| compound | symmetry | theory | result |
|---|---|---|---|
| Cs2LiVO4 | Cmc21 | r²SCAN | density 4.25 g/cm³; energy above competing phases -28 meV/atom; cohesive energy 4.82 eV/atom |
| Heusler Co2MnGe | - | r²SCAN | bulk modulus 213 GPa |